First-principles data

At the transition-state theory on optB88-vdW//r²SCAN+rVV10 (no better than guessing on published processes) level, the initial uptake of bis(ethylcyclopentadienyl)ruthenium after the inhibitor bis(dimethylamino)dimethylsilane (100 Pa; a layer with a one-molecule gap in each cell wherever it stays) on unterminated Ru(0001) vs. β-Si3N4(0001) functionalized with OH at 6.0/nm² and NH at 6.0/nm² (precursor partial pressure 10 Pa) (remark: r2SCAN+rVV10 missed its lab check on sticking probabilities; first steps on ideal surfaces, not a film's selectivity; the slab has a lower form; this approach missed its lab check on selectivity; uptake on Ru(0001) may be too high; uptake on hydroxylated Si3N4 is rough) shows a lg of the uptake rate on Ru(0001) relative to that on hydroxylated Si3N4, at 250 °C of 12.6 and a lg of the uptake rate on Ru(0001) relative to that on hydroxylated Si3N4, at 350 °C of 10.3.